Calculated properties

DFT (r2SCAN) run on hexagonal SnAl3IrY3Ge (P-6), Mössbauer hyperfine parameters of 119Sn finished: Sn isomer shift δ (vs. CaSnO3 or SnO2) = 1.75 mm/s, electric quadrupole splitting at the tin nucleus = 1.15 mm/s, zz component of the Sn electric-field-gradient tensor in its principal axis system = -13.8 ×10²¹ V/m², quadrupole asymmetry parameter for tin = 0.00
DFT (r2SCAN) run on orthorhombic SnRh6Mg5 (Cmmm), Mössbauer hyperfine parameters of 119Sn finished: Sn isomer shift δ (vs. CaSnO3 or SnO2) = 1.29 mm/s, electric quadrupole splitting at the tin nucleus = 0.04 mm/s, zz component of the Sn electric-field-gradient tensor in its principal axis system = -0.47 ×10²¹ V/m², quadrupole asymmetry parameter for tin = 0.59
DFT (r2SCAN) run on hexagonal SnPtZr (P63mc), Mössbauer hyperfine parameters of 119Sn finished: Sn isomer shift δ (vs. CaSnO3 or SnO2) = 1.45 mm/s, electric quadrupole splitting at the tin nucleus = -0.76 mm/s, zz component of the Sn electric-field-gradient tensor in its principal axis system = 9.14 ×10²¹ V/m², quadrupole asymmetry parameter for tin = 0.00
r²SCAN+rVV10 run on triclinic SnAu2K2S4 (P-1), Mössbauer hyperfine parameters of 119Sn finished: Sn isomer shift δ (vs. CaSnO3 or SnO2) = 1.40 mm/s, electric quadrupole splitting at the tin nucleus = 0.37 mm/s, zz component of the Sn electric-field-gradient tensor in its principal axis system = -4.22 ×10²¹ V/m², quadrupole asymmetry parameter for tin = 0.64